Calculated properties

Compound	Case	Theory	Remark	Result
Ru/o-ZrO2/Ru stack in short circuit ((111)-oriented Pca2_1 film, (0001)-oriented metal)	6 cation planes thick, hcp Ru strained to fit the film, abrupt single-domain model, polarization counted from cubic fluorite, with 1/2 O added for each outermost cation at its top interface, polarized toward the top interface	r2SCAN+rVV10	the same calculation in HSE06 missed its lab check	n-type SBH (polarization away from the interface) 1.69 eV; electron barrier Φe at the interface with positive bound polarization charge 2.22 eV; hole barrier height for polarization directed away from the interface 2.71 eV; Schottky barrier for holes ΦBp (P toward the contact) 2.19 eV
a shorted capacitor of polar (Pca21) Hf0.5Zr0.5O2 (001) between Mo(110) electrodes	8 cation planes thick, ordered alloy, bcc Mo strained to fit the film, abrupt single-domain model, polarization counted from cubic fluorite, with W in place of all the outermost cations and 1 O added for each outermost cation at its top interface, polarized toward the top interface	RPBE on r2SCAN+rVV10 geometries	the same calculation in HSE06 missed its lab check	electron barrier Φe at the interface with positive bound polarization charge 1.36 eV
shorted parallel-plate capacitor made of (0001)-oriented WZ Al0.67Sc0.33N and (111)-oriented, titanium-terminated TiN electrodes	8 cation planes thick, ordered alloy with zigzag chains of the rarer cation, rock-salt TiN strained to fit the film, single domain, with 1/3 F added for each outermost cation at its top interface, polarized toward the top interface	RPBE on r2SCAN+rVV10 geometries	the same calculation in HSE06 missed its lab check; the electrode is strained by up to 5.6%	n-type SBH (polarization away from the interface) 0.50 eV; electron barrier Φe at the interface with positive bound polarization charge 1.13 eV; hole barrier height for polarization directed away from the interface 2.47 eV; Schottky barrier for holes ΦBp (P toward the contact) 1.84 eV
a shorted capacitor of polar (Pca21) Hf0.5Zr0.5O2 (001) between Ta-ended TaN(111) electrodes	8 cation planes thick, ordered alloy, rock-salt TaN strained to fit the film, abrupt single-domain model, polarization counted from cubic fluorite, with 1/2 O removed for each outermost cation at its top interface, polarized toward the top interface	spin-polarized r2SCAN+rVV10 on geometries relaxed without spin	the same calculation in HSE06 missed its lab check; an electrode reconstructed	n-type SBH (polarization away from the interface) 0.93 eV; electron barrier Φe at the interface with positive bound polarization charge 0.56 eV; hole barrier height for polarization directed away from the interface 3.66 eV; Schottky barrier for holes ΦBp (P toward the contact) 4.04 eV
a shorted capacitor of tetragonal (P4mm) BaTiO3 (001) between Al(001) electrodes	16 cation planes thick, ending in TiO2 below and BaO above, fcc Al strained to fit the film, started as one domain, polarized away from the top interface	spin-polarized r2SCAN+rVV10 on geometries relaxed without spin	the same calculation in HSE06 missed its lab check; an electrode reconstructed; carriers spilled into the film in r2SCAN+rVV10, so barriers and fields reflect a pinned band edge, not the interface	n-type SBH (polarization away from the interface) -0.40 eV; electron barrier Φe at the interface with positive bound polarization charge -0.13 eV; hole barrier height for polarization directed away from the interface 2.62 eV; Schottky barrier for holes ΦBp (P toward the contact) 2.34 eV
Pca2_1 HfO2(111) ferroelectric capacitor with Cr(111) electrodes under short-circuit boundary conditions	6-cation-plane slab, chromium in the bcc structure strained in plane to fit the ferroelectric, abrupt interfaces, no domain walls, polarization taken relative to the cubic CaF2-type phase	HSE06 band edges on the r2SCAN+rVV10 line-up	this method missed its lab check; the electrode is strained by up to 5.6%; sensitive to spin	n-type SBH (polarization away from the interface) 1.80 eV; electron barrier Φe at the interface with positive bound polarization charge 2.26 eV; hole barrier height for polarization directed away from the interface 4.37 eV; Schottky barrier for holes ΦBp (P toward the contact) 3.90 eV
parallel-plate capacitor of wurtzite-type Al0.67Sc0.33N(0001) with both Pt(111) plates grounded	8 cation planes thick, ordered alloy with zigzag chains of the rarer cation, fcc Pt strained to fit the film, single domain, with In in place of all the outermost cations at its top interface, polarized away from the top interface	r2SCAN+rVV10	the same calculation in HSE06 missed its lab check; an interface reacted	n-type SBH (polarization away from the interface) 2.52 eV; electron barrier Φe at the interface with positive bound polarization charge 2.05 eV; hole barrier height for polarization directed away from the interface 0.65 eV; Schottky barrier for holes ΦBp (P toward the contact) 1.12 eV
orthorhombic (Pca2_1) Hf0.5Zr0.5O2(001) ferroelectric capacitor with O-terminated IrO2(100) electrodes at zero bias	8 cation planes thick, ordered alloy, rutile IrO2 strained to fit the film, abrupt single-domain model, polarization counted from cubic fluorite, with 1/2 N added for each outermost cation at its top interface, polarized away from the top interface	r2SCAN+rVV10	the same calculation in HSE06 missed its lab check; an electrode reconstructed	n-type SBH (polarization away from the interface) 2.97 eV; electron barrier Φe at the interface with positive bound polarization charge 1.60 eV; hole barrier height for polarization directed away from the interface 1.60 eV; Schottky barrier for holes ΦBp (P toward the contact) 2.96 eV